Formula & Space group & System & Functional & Remark & Result \\
\hline
crystalline Si$_3$Ge (P-4m2) with 7.5×10²⁰ cm⁻³ of C impurities at 2.08% Si-site occupancy & - & ordered alloy, periodic array of neutral dopants, site beside 4 Si, at the undoped r2SCAN lattice, site symmetry -42m, no spin-orbit coupling & HSE06 on r2SCAN geometries & not checked against measurements; another form is close in energy, and other methods may prefer it & host-core-aligned shift of the valence band maximum (VBM) with doping -0.004 eV; remaining spectral weight at the top of the valence band 96 %; percentage contribution of carbon to the valence band maximum (VBM) 1.5 %; ΔE$_{CBM}$ (doped minus undoped, host cores aligned) -0.021 eV; CBM spectral weight 98 %; proportion of the CBM wavefunction residing on C 0.0 % \\
bare W(110) & - & reaction MoCl5 → MoCl4* + Cl* at a full inhibitor layer of 1,2-ethanedithiol (bound by ethanedithiol → C2H4* + 2 S* + H2; 2.0 per nm²), less one molecule per cell,, 1.48 nm² cell, gas at 10 Pa & transition-state theory on optB88-vdW//r2SCAN+rVV10 & not checked against measurements; the inhibitors move aside, over an unknown barrier; with estimated vibrations & activation energy for reaction out of the adsorbed state from the Arrhenius equation at 400 °C 0.42 eV; common logarithm of the forward reaction rate coefficient (per second, from the adsorbed state) at 400 °C 10.1; log10(k$_{rev}$/s⁻¹) at 400 °C 4.3; log10 γ (γ = reaction probability per collision) at 400 °C 0.0 \\
In$_2$O$_3$ in the amorphous phase & - & 9 non-hydroxyl O atoms (those within 4 Å of the defect) at interstitial H (charge -1; as a hydroxyl; nearest metals In at 2.6 Å, In at 2.7 Å, In at 2.7 Å, In at 3.2 Å and In at 3.2 Å) & r²SCAN & not checked against measurements; a learned potential made the glass; it may ionize in a larger cell; metals trap two of the electrons, and in HSE06 such forms are almost never as stable as charge +1; includes a lasting rearrangement of the glass; without the cell's charged background, about 0.2 eV higher per unit of positive charge & initial-state ⟨E$_B$(defect) − E$_B$(no defect)⟩ for the O 1s level of the same atoms 0.24 eV \\
hcp cobalt metal & - & migration of the Ag$_\text{Co}$–Vac$_\text{Co}$ pair, path: the lowest for long-range travel within one plane & GGA-PBEsol & - & E$_{mig}$ 1.13 eV \\
hydroxylated α-Al2O3(0001), with 15.3 bridging OH per nm² & - & reaction O-H* + SiMe3(OEt) → O-SiMe3* + EtOH (first ligand exchange), 1.37 nm² cell & ωB97M-V//r2SCAN+rVV10 & not checked against measurements & ΔE$_{ads}$ before reaction (negative if bound) -0.88 eV; ΔE$_{rxn}$ from the separated reactants to the separated products 1.49 eV; reaction energy at the most stable site found, from separated reactants to separated products -0.12 eV; energy change from separated reactants to products still adsorbed on the surface 0.79 eV; desorption energy of the gaseous product 0.70 eV \\
pseudomorphic Ir on single-layer WSe$_2$ & - & 1 ML coverage & r2SCAN+rVV10 & - & work function, φ 4.62 eV; nearest-neighbor distance from the first layer to substrate Se 2.29 Å; Bader charge per atom in the first layer -0.08 e; surface-layer spin moment per atom, magnitude, from Hirshfeld analysis 0.81 μ_B; E$_d$ − E$_F$ of the surface layer -1.15 eV \\
Ni$_5$Al$_3$ & Cmmm & native Al interstitial (Al$_\text{i}$), near-⟨100⟩ Al-Ni split interstitial at the Ni site, cell setting with a < b & r2SCAN + dilute-defect thermodynamics with r2SCAN vibrations & not checked against measurements & log10 of the equilibrium defect concentration per lattice site at 400 °C in the stoichiometric crystal -31.4; log10 of the equilibrium defect concentration per lattice site at 400 °C with 0.2 at.% excess Al -30.6; log10 of the equilibrium defect concentration per lattice site at 400 °C with 0.2 at.% excess Ni -32.2 \\
scission of surface-bound Co(CH$_2$CHCH$_2$)(CO) into surface-bound Co(CO) and CH$_2$CHCH$_2$ on the Co/Si termination of CoSi$_2$(110) & - & - & RPBE//rev-vdW-DF2 & this method puts whole depositions too far uphill & energy change of the surface reaction, each species adsorbed on its own -1.29 eV \\
gas-phase ion-pair formation e⁻ + SiH3Ph → SiH2Ph⁺ + H⁻ + e⁻ & - & - & PBE0-D3(BJ)//ωB97X-D3(BJ) & not checked against measurements & E$_{th}$ (thermochemical, 0 K) 9.87 eV \\
clean Ru(0001) surface & - & HfCl4 adsorbed on a full inhibitor layer of thiophene (bound by thiophene → C4H4S*; 2.5 per nm²), 1.57 nm² supercell & rev-vdW-DF2//r2SCAN+rVV10 & not checked against measurements & molecular adsorption energy, E(surface + molecule) − E(surface) − E(molecule) -0.83 eV \\
amorphous SiO$_2$ with 4.1×10¹⁴ OH/cm² & - & reaction O-H* + Hf(NEtMe)4 → O-Hf(NEtMe)3* + HNEtMe (Hf(NEtMe)4 = tetrakis(ethylmethylamido)hafnium) at a full inhibitor layer of (dimethylamino)trimethylsilane (bound by SiMe3(NMe2) + H* → SiC3H9* + C2H7N; 2.8 per nm²), less one molecule per cell,, 1.45 nm² surface unit cell, gas-phase pressure of 10 Pa & transition-state theory on ωB97M-V//r2SCAN+rVV10 & not checked against measurements; from a constrained structure, not a true saddle; one patch of a glass that a learned potential made; the slab has a lower form; with estimated vibrations & log10 of the net turnover frequency in s⁻¹ at 150 °C, neglecting competing reactions -1.6; log10 of the net turnover frequency in s⁻¹ at 250 °C, neglecting competing reactions -2.8; log10 of the net turnover frequency in s⁻¹ at 350 °C, neglecting competing reactions -3.6 \\
SiO$_2$-on-GaN heterostructure with (1$\bar{1}$00) substrate orientation & - & N atom (bonded to 1 H at 1.02 Å and 3 Ga at 1.95 to 1.96 Å; 0.7 Å into the GaN from the interface) in a stack & PBEsol ΔSCF on HSE06 geometries & atoms' shifts narrowly missed their lab check; one small model of the interface & nitrogen 1s binding energy minus its average over the interior of the GaN 0.96 eV; initial-state component of the nitrogen 1s chemical shift from the mean peak position inside the GaN 0.33 eV; N 1s final-state shift vs. the mean BE inside the GaN layer 0.63 eV \\
HfZrO$_4$ (hafnium zirconate) & Pc & N in an interstitial position (N$_\text{i}$), ordered alloy, lowest-energy configuration for each charge state & DD-r2SCAN & not checked against measurements & relaxation volume of the defect with charge 0 7.1 Å^3 \\
LaLuO$_3$ perovskite & - & (001)-oriented film under +1% biaxial strain, space group P21/m & r2SCAN+rVV10 & not checked against measurements; 4f levels left out & O contribution to the valence band maximum 0.88; Lu contribution to the valence band maximum 0.07; La contribution to the valence band maximum 0.05; fractional contribution of lanthanum to the conduction band edge 0.72; fractional contribution of lutetium to the conduction band edge 0.26 \\
cerium-doped tetragonal-phase ZrO$_2$ (P42/nmc), doping level 6.25% of cation sites & - & +1% biaxial strain relative to the polar phase's (111) plane, lowest-energy orientation for this phase, one Zr$_{30}$Ce$_2$O$_{64}$ SQS cell & r2SCAN+rVV10 & this method missed its lab check & mean strain-clamped static permittivity, electronic plus ionic 54.0; static permittivity normal to the film at fixed strain, with its fourfold axis at about 55° to the film's normal 38.9; minimum principal value of the static relative permittivity tensor at fixed strain 19.1; intermediate principal static dielectric constant (strain-clamped) 51.5; highest principal component of the static clamped-strain permittivity 91.4 \\
reaction ZrF$_2$Cl$_2$⁺(g) → ZrF$_2$Cl⁺(g) + Cl(g) & - & - & ωB97M-V//ωB97X-D3(BJ) & not checked against measurements & energy change on dissociation at 0 K 1.51 eV \\
amorphous oxide with a metal composition of In:Ga:Zn = 5:1:3 & - & O atom (neighbours Zn at 2.04 Å (which has 4 O), Zn at 2.05 Å (4 O), In at 2.11 Å (5 O), In at 2.16 Å (5 O); 2.51 Å from the defect) at an O vacancy holding two H (charge 0; as two H on metals; the missing O was bonded to 3 In and 1 Zn; nearest metals In at 2.0 Å, In at 2.5 Å, Zn at 2.5 Å, In at 2.7 Å and In at 2.8 Å) & LAK ΔSCF on r2SCAN geometries & not checked against measurements; a learned potential made the glass; includes a lasting rearrangement of the glass & O 1s core-level binding energy shift relative to the O average in the defect-free film 0.19 eV \\
the reaction CH2NH2* → CHNH2* + H* on Ir(111) & - & - & r2SCAN+rVV10//rev-vdW-DF2 & not checked against measurements & energy change of the surface reaction, each species adsorbed on its own -0.21 eV \\
gas-phase dissociative electron attachment e⁻ + OEt → MeCHO + H⁻ & - & parent molecule: ethoxyl radical & B2GP-PLYP-D3(BJ)//ωB97X-D3(BJ) & not checked against measurements; a structure keeps a stray imaginary mode & E$_{th}$ (thermochemical, 0 K) 0.11 eV \\
hydroxylated ZrO$_2$($\bar{1}$11) in the monoclinic phase, with 4.5 bridging OH/nm² & - & reaction O-H* + HfCp(NMe2)3 → O-Hf(NMe2)3* + CpH (HfCp(NMe2)3 = (cyclopentadienyl)tris(dimethylamido)hafnium), 1.33 nm² supercell & r2SCAN+rVV10 & not checked against measurements; other bonds change too & reaction energy with the products still adsorbed, referenced to the separated reactants -2.91 eV; ΔE$_{rxn}$ (separated reactants → separated products) -2.33 eV; desorption energy of the gaseous by-product 0.58 eV \\
gas-phase reaction Mo(cyclo[CH2CHCHCHCHCHCH])(CO)2 + cyclo[NHSiH2NHSiH2] → MoH(cyclo[CH2CHCHCHCHCHCH])(cyclo[NSiH2NHSiH2])(CO)2 & - & second reactant: a molecular model of a silazane ring of two Si; surface modeled: silicon nitride & transition-state theory with Eckart tunneling on r2SCAN-D4//ωB97X-D3(BJ) & not checked against measurements; a structure keeps a stray imaginary mode & log10 k at 100 °C (high-pressure limit, k in cm³ molecule⁻¹ s⁻¹) -13.9; log10 k at 200 °C (high-pressure limit, k in cm³ molecule⁻¹ s⁻¹) -14.2; log10 k at 300 °C (high-pressure limit, k in cm³ molecule⁻¹ s⁻¹) -14.3; log10 k at 400 °C (high-pressure limit, k in cm³ molecule⁻¹ s⁻¹) -14.4 \\
C (carbon) & Fd$\bar{3}$m & native C interstitial (C$_\text{i}$), charge -1, spin 1/2, about C2v symmetry, nucleus: C with 4 C at 1.41 to 1.58 Å, 1.41 Å from the atom with the most spin, mean of 2 alike & HSE & - & isotropic HFCC for ¹³C -24.9 MHz; axial component b of the carbon-13 hyperfine tensor (A∥ = a + 2b) -1.26 MHz; spin density integrated over the atom's Voronoi cell -0.002 electrons; s-projected spin magnetization within the atom's PAW sphere -0.004 electrons; atomic p spin population ρ$_p$ (PAW sphere) -0.018 electrons \\
non-crystalline Si$_3$N$_4$ with 4.3 surface NH$_2$ and 4.3 surface NH per square nanometer & - & reaction N-H* + Ta(NtBu)(NMe2)3 → N-Ta(NHtBu)(NMe2)3* (Ta(NtBu)(NMe2)3 = (tert-butylimido)tris(dimethylamido)tantalum), 1.16 nm² surface unit cell, gas-phase pressure of 10 Pa & transition-state theory on ωB97M-V//r2SCAN+rVV10 & r2SCAN+rVV10 missed its lab check on sticking probabilities; crowded by its periodic images; its edge-sharing tetrahedra may be unusually reactive; one patch of a glass that a learned potential made; the slab has a lower form; with estimated vibrations & common logarithm of the forward reaction rate coefficient (per second, from the adsorbed state) at 250 °C 4.2 \\
CH$_3$C(CH$_3$)CH$_3$ on Al-terminated RuAl(100) & - & - & optB88-vdW//rev-vdW-DF2 & the same calculation in rev-vdW-DF2 missed its lab check & formation energy referenced to gas-phase CH$_4$ and H$_2$ 1.76 eV \\
the gas-phase dissociative electron attachment e⁻ + InH(OH2) → In(OH2) + H⁻ & - & - & PBE0-D3(BJ)//ωB97X-D3(BJ) & not checked against measurements & E$_{th}$ (thermochemical, 0 K) 1.92 eV \\
the reaction SiH2OC(CH3)(CHC(CH3)(O))* → acac* + SiH2* on Ru/Si-terminated CsCl-type RuSi(110) & - & acac: acetylacetonate & rev-vdW-DF2 & this method missed its lab check & activation barrier relative to the adsorbed reactant 1.04 eV \\
AlSb (aluminium antimonide) & - & Cl in an interstitial position (Cl$_\text{i}$) & r2SCAN+rVV10 with HSE06 band edges & a lower state may be missing & maximum stable charge state, q$_{max}$ 1 e; lowest thermodynamically stable charge state -1 e \\
amorphous HfO$_2$ with 6.7×10¹⁴ OH/cm² & - & inhibitor layer of butylphosphonic acid (bound by BuPO3H2 + OH* → PC4H10O3* + H2O), 1.19 nm² supercell & ωB97M-V//r2SCAN+rVV10 & r2SCAN+rVV10 missed its lab check on layers' densities and losses; one patch of a glass that a learned potential made; sensitive to the site; some protons have moved & reaction energy per additional molecule on increasing the coverage from 0 to 0.8 nm⁻² -2.28 eV; reaction energy per additional molecule on increasing the coverage from 0.8 to 1.7 nm⁻² -1.96 eV; reaction energy per additional molecule on increasing the coverage from 1.7 to 2.5 nm⁻² -2.00 eV; reaction energy per additional molecule on increasing the coverage from 2.5 to 3.3 nm⁻² -1.30 eV; reaction energy per additional molecule on increasing the coverage from 3.3 to 4.2 nm⁻² -1.01 eV \\
PbTiO$_3$ perovskite & - & (001) film at +1% biaxial strain, space group Amm2, pseudocubic axes a ≤ b, single domain at 0 K and fixed strain & r2SCAN+rVV10 with PBEsol's Born charges and ε∞ & this method missed its lab check; the cell is polar, so this may be a frozen ferroelectric's response & lowest principal static dielectric constant 29.2; intermediate principal static relative permittivity 181; highest principal value of the static permittivity tensor 464 \\
Ruddlesden-Popper phase Ca$_4$Hf$_3$O$_{10}$ & - & stress-free, space group P21/c, the ideal Ruddlesden-Popper cell's axes a ≤ b, single domain at 0 K and fixed strain & GGA-PBEsol & the Ruddlesden-Popper cell can't hold tilts that may lower it & static k-value in the a direction 23.6; static permittivity ε$_b$ 23.6; c-axis static dielectric constant 21.9 \\
hexagonal lanthanum(III) oxide & - & N substituting for O (N$_\text{O}$), charge-state-specific ground-state geometry & DD-r2SCAN & its two charges lie on unlike sites or axes; not checked against measurements & acceptor ionization energy (0/1-) 2.90 eV; rate of change with pressure of E$_T$ − E$_V$ for the (0/-1) level -4 meV/GPa; pressure derivative of the (0/-1) level depth below the conduction-band minimum 7 meV/GPa \\
Ge-doped GaN (P63mc, 2.08% of Ga sites substituted, 9.2×10²⁰ cm⁻³) & - & without spin-orbit coupling, periodic arrangement of neutral dopant atoms, undoped bulk r2SCAN cell dimensions & TASK on r2SCAN geometries & not checked against measurements & host-core-aligned shift of the valence band maximum (VBM) with doping -0.040 eV; remaining spectral weight at the top of the valence band 98 %; percentage contribution of germanium to the valence band maximum (VBM) 0.1 %; ΔE$_{CBM}$ (doped minus undoped, host cores aligned) -0.101 eV; CBM spectral weight 99 %; proportion of the CBM wavefunction residing on Ge 1.7 % \\